Simulation summary

PBE0-D3(BJ)//ωB97X-D3(BJ) gives gaseous TiCl4 (name: titanium tetrachloride) (remark: not checked against measurements) an IP_ad of 11.15 eV, a vertical electron affinity of 2.29 eV, an adiabatic electron affinity of 2.84 eV and a vertical detachment energy of the anion of 3.28 eV.